DFT results

[r²SCAN+D3(BJ)] Sn2Ti6O (space group Fm-3m), (111)-oriented surface, 19.1 Å film: electronic DOS in a window of about ±0.2 eV centered on the Fermi energy = 1.178 states/eV per atom